Calculated properties

crystal  symmetry  case  functional  remark  result
Pd2Si  P-62m  Ge on Si's site, the lowest of the inequivalent sites  r²SCAN  -  Bader charge on Ge 0.41 e; Ge magnetic moment 0 Bohr magnetons; relaxation volume ΔV_rel 2.9 Å³; shortest Ge-Pd interatomic distance 2.45 Å
bare Ge(100), with buckled dimers (p(2×2))  -  surface Ge atom (bonded to 3 Ge, and to Cl of the adsorbate; 0.5 Å below the adsorbate-free surface's top heavy atom; one of 2 alike) beside the adsorbed product of the step MoO2Cl* → MoO2* + Cl* (earlier: MoO2Cl2 dissociates at its bond to Cl), coverage 0.78 per nm²  r2SCAN on r2SCAN+rVV10 geometries  the product may have lower forms  Bader effective charge of germanium in the ground state 0.45 e; q_Bader(Ge) with the core hole (hole charge included) 0.20 e; range of initial-state Ge 3d5/2 core-level shifts among like atoms (max − min) 0.12 eV
m-zirconium(IV) oxide  -  N–Ge defect pair (NO–GeZr), charge +1, on the O site with 3 Zr at 2.05 to 2.16 Å, atom: Ge with 4 O at 1.79 to 1.98 Å and 1 N at 1.88 Å, part of the defect  r²SCAN  -  ground-state partial charge on germanium from Bader analysis 2.38 e
Ti2CN  I41/amd  Ge substitutional on N (GeN), alloy with ordered site occupancies  r²SCAN  -  Bader charge on Ge -1.08 e; Ge magnetic moment 0 Bohr magnetons; relaxation volume ΔV_rel 14.1 Å³; shortest Ge-Ti interatomic distance 2.33 Å
alpha-quartz germanium(IV) oxide  P3121  N–N defect pair (NO–NO), net charge 0 e  r²SCAN  -  avg. Bader charge (2 Ge sites, 1.9 Å from defect center) 2.40 e; Q_Ge (Bader, single atom at r = 2.6 Å from the defect centre) 2.41 e; Q_O (Bader, single atom at r = 2.7 Å from the defect centre) -1.24 e; avg. Bader charge (3 O sites, 2.9 Å from defect center) -1.26 e; Q_Ge (Bader, single atom at r = 3.0 Å from the defect centre) 2.40 e; avg. Bader charge (2 O sites, 3.2 Å from defect center) -1.25 e
clean Si0.5Ge0.5(100)-p(2×2) with buckled dimers  -  surface Ge atom (bonded to H and 3 Si; 0.4 Å below the adsorbate-free surface's top heavy atom) beside reacted HBr (split into Br (on Si) and H (on Ge)), coverage 0.82 × 10¹⁴ cm⁻²  r2SCAN on r2SCAN+rVV10 geometries  one random arrangement of the alloy; other products may be lower  Bader effective charge of germanium in the ground state 0.09 e; q_Bader(Ge) with the core hole (hole charge included) -0.53 e
amorphous TiO2 with one added Ge atom  -  +4 charge state, average over supercells  r²SCAN  a learned potential made the glass  Bader charge of Ge at the start of migration 2.56 e; total magnetization at the starting point of the migration path 0.0 Bohr magnetons; d_min(Ge–X), X = any atom, migration initial state 1.78 Å; E_strain of the glass (initial state of migration) 6.32 eV
TaN  P-62m  Ge migration by the interstitial mechanism  r²SCAN  -  QB(Ge, TS) from Bader charge analysis -0.07 e; local magnetic moment on Ge in the transition state 0.02 Bohr magnetons; V_rel (saddle point) 24.4 Å³; d_min(Ge-N) at the TS 1.84 Å; d_min(Ge-Ta) at the TS 2.31 Å
iridium monosilicide (IrSi)  Pnma  Ge substitutional on Si (GeSi)  r²SCAN  -  Bader charge on Ge 0.56 e; Ge magnetic moment 0 Bohr magnetons; relaxation volume ΔV_rel 2.4 Å³; shortest Ge-Ir interatomic distance 2.49 Å; shortest Ge-Si interatomic distance 2.74 Å
hexagonal lanthanum sesquioxide  -  Ge–Ge defect pair (GeLa–GeLa), charge 0, atom: Ge with 4 O at 1.76 to 1.82 Å, part of the defect  r²SCAN  -  ground-state partial charge on germanium from Bader analysis 2.36 e
single Ge interstitial in amorphous SiO2 containing one OH group for every six Si atoms  -  0 charge state, average over supercells  r²SCAN  the glass is a bond-switching model  Bader charge of Ge at the transition state of migration 0.88 e; total spin magnetic moment at the top of the migration barrier 0.0 Bohr magnetons; distance between Ge and the closest neighboring atom in the activated state of migration 1.80 Å; transition-state strain energy of the glass matrix for migration 5.27 eV
an extra Ge atom in amorphous Ti35Al15N50  -  relaxed from the largest voids, mean over sites  r²SCAN  a learned potential made the glass  atoms-in-molecules (AIM) charge on Ge in its relaxed site -0.91 e; Bader atomic volume of Ge in the relaxed resting position 23.2 Å³; magnetic moment of Ge at rest 0 Bohr magnetons; d_min(Ge–X) at rest, X = any neighbouring atom 2.04 Å